Calculated properties

crystal & symmetry & system & expt. & method & result \\
\hline
MoO₅Sr₃ & P4/mmm, #123 & - & - & r2SCAN+rVV10 & theoretical density 5.41 g/cm³; E_coh per atom 5.73 eV per atom; density of states at the Fermi level 0.093 per eV per atom \\
AlCoFe₄Si₄ & P4mm, #99 & - & - & DFT-r2SCAN & theoretical density 6.75 g/cm³; decomposition energy (negative if stable) 22 meV per atom; E_coh per atom 4.89 eV per atom; density of states at the Fermi level 0.17 per eV per atom \\
CaMgS₂ & R3̄m, #166 & - & - & DFT-r2SCAN & theoretical density 2.63 g/cm³; decomposition energy (negative if stable) 28 meV per atom; E_coh per atom 4.47 eV per atom \\
Cd4ZnSe5 & R3m & - & - & r2SCAN+rVV10 & theoretical density 5.56 g/cm³; decomposition energy (negative if stable) 17 meV per atom; E_coh per atom 2.77 eV per atom \\
Cu₇Na₁₄O₂₈Sn₂Ti₅ & P1̄, #2 & - & - & r2SCAN+U & theoretical density 4.63 g/cm³; decomposition energy (negative if stable) 33 meV per atom \\
BiSbSnTe & R3m, #160 & - & - & r2SCAN+rVV10 & theoretical density 7.35 g/cm³; decomposition energy (negative if stable) -7 meV per atom; E_coh per atom 2.98 eV per atom \\
(SF3)(BF4) & P23 & no spin & - & r2SCAN+rVV10 & theoretical density 2.23 g/cm³; E_coh per atom 4.10 eV per atom \\
N₃Th₂Y₂ & R3̄m, #166 & - & - & DFT-r2SCAN & theoretical density 8.53 g/cm³; decomposition energy (negative if stable) 110 meV per atom; E_coh per atom 6.44 eV per atom; density of states at the Fermi level 0.51 per eV per atom \\
C₉GeSi₈ & Imm2, #44 & - & - & DFT-r2SCAN & theoretical density 3.56 g/cm³; decomposition energy (negative if stable) 44 meV per atom; E_coh per atom 6.32 eV per atom \\
BaTeO3 & P41 & - & - & DFT-r2SCAN & theoretical density 5.32 g/cm³; decomposition energy (negative if stable) 39 meV per atom; E_coh per atom 4.62 eV per atom \\
Ti4Nb3Al & Im-3m & - & - & DFT-r2SCAN & theoretical density 5.96 g/cm³; decomposition energy (negative if stable) 82 meV per atom; E_coh per atom 5.25 eV per atom; density of states at the Fermi level 1.35 per eV per atom \\
tolovkite (IrSbS) & P213 & - & density = 10.5 g/cm³ (tolovkite, calculated from X-ray cell) & r2SCAN+rVV10 & theoretical density 10.37 g/cm³; decomposition energy (negative if stable) -119 meV per atom; E_coh per atom 5.09 eV per atom \\
As₃LiSi₃ & Cmc2₁, #36 & - & - & r2SCAN+rVV10 & theoretical density 3.38 g/cm³; decomposition energy (negative if stable) 33 meV per atom; E_coh per atom 3.83 eV per atom \\
ordered Hf₀.₇₅Zr₀.₂₅C & Cmmm, #65 & - & - & DFT-r2SCAN & theoretical density 11.09 g/cm³; decomposition energy (negative if stable) 3 meV per atom; E_coh per atom 7.97 eV per atom; density of states at the Fermi level 0.11 per eV per atom \\
PrRb₂SbSe₄ & P2₁/m, #11 & - & - & r2SCAN+rVV10 & theoretical density 4.88 g/cm³; decomposition energy (negative if stable) 27 meV per atom \\
CoFe₂Ni & Pmmm, #47 & - & - & DFT-r2SCAN & theoretical density 8.31 g/cm³; decomposition energy (negative if stable) 73 meV per atom; E_coh per atom 4.77 eV per atom; density of states at the Fermi level 0.84 per eV per atom \\